Crystal, Symmetry, Case, Method, Remark, Result
Si-Si scission by HF(aq) (Si model cluster: Si(OH)2F-SiH3), -, "3 additional explicit water molecules, 1 M etchant, associative pathway, not the lowest path found", r²SCAN-D4/SMD//B3LYP-D4, this method missed its lab check, Gibbs energy barrier at 25 °C (largest rise from the reactants or any minimum reached first) 79.5 kJ/mol
the gas-phase protolysis Pt(MeCp)(CH3)3 + CH3OH → Pt(CH3O)(CH3)3 + MeCpH, -, MeCpH: 1-methylcyclopentadiene, r²SCAN-D4//ωB97X-D3(BJ), the same calculation in ωB97M-V missed its lab check on activation energies; the saddle lies below the separated products, "activation enthalpy at 298 K (from separated reactants, singlet path) 51.9 kJ/mol"
4H-CSi, P6_3mc, "substitutional B on the Si site adjacent to a native C interstitial (B_Si–C_i), 4H polytype, charge +1, Cs symmetry, local vibrational mode: the highest of 5, shared by the defect's B and C", r2SCAN, -, harmonic wavenumber 1388 cm-1; harmonic wavenumber (¹³C in place of ¹²C at the defect's C) 1361 cm-1; harmonic wavenumber (¹⁰B in place of ¹¹B at the defect's B) 1421 cm-1
single-layer MoS2 nanosheet, -, "recoil ejection of S from the surface, single recoil event of 6.535 eV, outermost S knocked outward at 0° to the surface normal, 3 S-Mo bonds to the substrate, 1.40 nm² supercell at 0 K", r²SCAN molecular dynamics, -, magnetic moment within the S's atomic spheres (at 8.77 fs) 0.00 μB; magnetic moment within the S's atomic spheres (at 19.62 fs) 0.00 μB; magnetic moment within the S's atomic spheres (at 35.22 fs) 0.00 μB; magnetic moment within the S's atomic spheres (at 55.25 fs) 0.99 μB; magnetic moment within the S's atomic spheres (at 84.97 fs) 1.08 μB
the gas-phase reaction Al(C2H5)2(EtCp) → Al(C2H5)2 + EtCp, -, -, ωB97M-V//PBE0-D3(BJ), not checked against measurements, reaction enthalpy at 298 K 345.7 kJ/mol
transition state of the gas-phase abstraction reaction between Ga(CH3)3 and CH3 to give Ga(CH2)(CH3)2 and CH4, -, doublet-state reaction, ωB97X-D3(BJ), -, C-H distance (breaking bond) 1.30 Å; C-H Mayer bond order (breaking bond) 0.57; C-H distance (forming bond) 1.40 Å; C-H Mayer bond order (forming bond) 0.48
AlFI2(ads) → AlI2(ads) + F(ads) on NiAl(110) with mixed Al/Ni termination, -, -, harmonic transition-state theory on rev-vdW-DF2, this method missed its lab check on barriers, "log10 of the backward rate constant in s⁻¹ (300 °C, per site at unit coverages) 12.0; log10 of the reaction probability per collision from the gas (300 °C) 0.0"
gas-phase abstraction Ru(CH3)Cp(CO)2 + H → Ru(CH2)Cp(CO)2 + H2, -, -, transition-state theory with Eckart tunneling on ωB97M-V//ωB97X-D3(BJ), not checked against measurements, "log10 of the reaction probability per collision (100 °C, high-pressure limit) -5.4; log10 of the reaction probability per collision (200 °C, high-pressure limit) -4.8; log10 of the reaction probability per collision (300 °C, high-pressure limit) -4.3; log10 of the reaction probability per collision (400 °C, high-pressure limit) -4.0"
theta-Al2O3, C2/m, "substitutional Mg on the Al site adjacent to the H interstitial (Mg_Al–H_i), global-minimum configuration found for each charge state", HSEsol, the supercell may bias an open shell's anisotropy; not checked against measurements, "slope of the formation energy with tensile biaxial strain in the (001) plane (charge +1, Fermi level at the valence band top) -180 meV/%; slope of the formation energy with tensile strain under uniaxial stress along [100] (charge +1, Fermi level at the valence band top) -67 meV/%"
gaseous GeMe2(NH2), -, name: amidodimethylgermanium, ωB97X-D3(BJ), -, zero-point energy 2.690 eV
trigonal FOY, -, substitutional P on the O site (P_O), HSE06, the host's gap may be too narrow; not checked against measurements, transition level above valence band (+3/+1) 3.04 eV; transition level below conduction band (+3/+1) 3.59 eV; transition level above valence band (+1/-1) 3.42 eV; transition level below conduction band (+1/-1) 3.21 eV
vapor-phase Nb(OH)2 splitting into neutral Nb(OH) and OH fragments, -, -, r²SCAN-D4//ωB97X-D3(BJ), not checked against measurements, bond dissociation energy at 0 K 5.38 eV
clean germanium (001) surface with a 2×1 reconstruction, -, "reaction 2 Bi (top layer) → Bi2(g) + a dimer vacancy (desorption of a group V dimer) at the two atoms of one dimer (bare Bi and bare Bi), in-plane supercell area 2.56 nm²", HSE06-D3(BJ)//r²SCAN+rVV10, not checked against measurements; its electronic state is in doubt, reaction energy (to the separated products) 5.94 eV
polar orthorhombic Hf0.5Zr0.5O2 with Ce substituting for 6.25% of the cations, -, "epitaxially strained to the (111) plane of the polar phase at -1% biaxial strain, in its own lowest-energy orientation, single Hf15Zr15Ce2O64 SQS", r2SCAN, not checked against measurements, energy relative to the polar Pca21 film 0.0 meV per formula unit
clean Cu2O(111), -, "surface Cu atom (bonded to O, and to Cl of the adsorbate; 0.7 Å below the adsorbate-free surface's top heavy atom; one of 3 alike) beside the adsorbed product of the step HfCl4 → HfCl3* + Cl*, coverage 0.81 × 10¹⁴ cm⁻²", HSE06 ΔSCF on r²SCAN+rVV10 geometries, "its lab check passed, but had no case like this; another termination may be more stable; the surface is metastable, as it has a lower form; the product may have lower forms; less sure, as electrons probably drifted into a level that the hole pulls down; less sure for a transition metal in a compound", core-level Cu 2p3/2 binding-energy shift (relative to the substrate's own line) -0.10 eV
CH3CH2CH adsorbed on Mo/N-terminated β-Mo2N(001), -, -, RPBE//rev-vdW-DF2, the same calculation in rev-vdW-DF2 missed its lab check, formation energy (against CH4(g) and H2(g)) 2.82 eV